Calculated properties

When U2Ni3Si6 (space group Cmmm) is calculated with r2SCAN meta-GGA, the bulk modulus B is 140 GPa. We ran the Boltzmann equation for a metal (on r²SCAN's electron-phonon coupling, with PBEsol's spin-orbit correction) on tetragonal MgHf3N4 (space group I4/mmm) (spin-orbit: if heavy) and found that its phonon contribution to the electrical resistivity at 300 K is 19.41 μΩ-cm, its phonon-limited resistivity at 300 K along the most conductive direction (r2SCAN, with any spin-orbit correction) is 16.29 μΩ-cm, its r2SCAN electrical resistivity anisotropy ratio (max/min, including any SOC correction) is 1.93, its r2SCAN electron mean free path at 300 K, including any spin-orbit correction is 6.7 nm, its Drude momentum relaxation time of electrons at 300 K in r2SCAN, with any spin-orbit coupling correction included is 6.7 fs and its r2SCAN resistivity of a square wire of width 8 nm at 300 K, including any spin-orbit correction is 24.5 μΩ-cm. We ran r²SCAN+rVV10 on tetragonal GdMnSi (space group P4/nmm) and found that its mass per unit volume is 6.80 g/cm^3, its E_hull (compound itself excluded from the hull) is -36 meV/atom, its E_coh per atom is 4.86 eV atom⁻¹ and its DOS at E_F is 0.38 per eV per atom. When MgGaZrP3O12 (space group R3c) (temperature: 300) is calculated with Boltzmann equation in PET-MAD, on a structure that the potential relaxed and DFT didn't, the directionally averaged lattice contribution to the thermal conductivity at 300 K (MLFF + BTE) is 1.51 W m⁻¹ K⁻¹, the MLIP-BTE lattice thermal conductivity κ_L in the best-conducting direction at 300 K is 1.54 W m⁻¹ K⁻¹, the lattice thermal conductivity along the least conductive direction at 300 K (BTE, machine-learned potential) is 1.45 W m⁻¹ K⁻¹, the ratio of maximum to minimum directional lattice thermal conductivity at 300 K from the Boltzmann transport equation with a machine learning interatomic potential is 1.06, the average isotopically pure lattice thermal conductivity at 300 K (BTE, machine-learning potential) is 1.51 W m⁻¹ K⁻¹ and the avg. phonon linewidth/frequency (300 K, BTE, ML potential) is 4.29 %. When tetragonal Ta4FeGa (space group P4/mcc) is calculated with r2SCAN meta-GGA, the mass per unit volume is 14.35 g/cm^3, the E_hull (compound itself excluded from the hull) is 25 meV/atom, the E_coh per atom is 6.72 eV atom⁻¹ and the DOS at E_F is 0.63 per eV per atom. When hexagonal Ru7B3 (space group P63mc) is calculated with phonons alone in PBEsol, at 300 K, the electron mean free path at 300 K is 1.3 nm. When triclinic CuNbO3F (space group P-1) (temperature: 300) is calculated with Boltzmann equation in the hybrid HSE06 (remark: without scattering by spins), the orientationally averaged κ_ph at T = 300 K from the BTE with HSE06 force constants is 5.47 W m⁻¹ K⁻¹, the lowest principal lattice thermal conductivity (LTC) at 300 K from an HSE06 phonon BTE calculation is 2.38 W m⁻¹ K⁻¹ and the κ_L anisotropy (max/min) at 300 K from the HSE06 phonon BTE is 3.07. We ran r2SCAN meta-GGA on L12 LuGa3 and found that its bulk modulus B is 77 GPa. We ran r²SCAN with the coupling to phonons on YCuSi2 (space group C2/m) (spin-orbit: if heavy) and found that its electronic heat capacity coefficient calculated with r2SCAN, after any correction for spin-orbit interaction is 1.54 mJ/(mol K²). When monoclinic Pr2CuFeO6 (space group P21/c) is calculated with Boltzmann equation in r²SCAN+U, the relative contribution of phonon coherences to the lattice thermal conductivity at 300 K (BTE, r2SCAN+U) is 9.86 % and the mean relative phonon linewidth at 300 K (BTE, r2SCAN+U) is 2.48 %. We ran r2SCAN meta-GGA on double perovskite Sr2CaReO6 (remark: the magnetic order is undecided) and found that its highest magnetic moment on any atom is 0.43 μ_B, its net magnetization is 0.08 T, its Fermi-level spin polarization magnitude is 100 % and its magnetic energy difference ΔE = E_other − E_FM (lowest-energy other order) is 2 meV per magnetic atom. When trigonal Hf4CN (space group P-3m1) (start: r²SCAN) is calculated with G0W0 from r²SCAN, the excited-electron lifetime at 2 eV from one-shot GW is 4.9 fs, the inelastic mean free path of electrons at 2 eV from one-shot GW is 2.9 nm, the hot-hole lifetime at 2 eV (G0W0) is 2.3 fs, the hole λ_inel (2 eV, G₀W₀) is 0.6 nm and the inelastic mean free path of electrons at 5 eV from one-shot GW is 0.8 nm. We ran r2SCAN meta-GGA on the (100) surface of MgCdSe2 (space group Pna21) and found that its E_surf is 0.4 J m⁻². We ran HSE06+D3 on tetragonal Ga2GeTe (space group I-42d) and found that its static k value is 14. We ran r2SCAN meta-GGA on the (210) surface plane of orthorhombic WCoB (space group Pnma) (non-spin-polarized) and found that its workfunction is 5.0 eV. We ran HSE06 hybrid DFT on tetragonal AgZn2InS4 (space group I-42m) and found that its static k value is 9.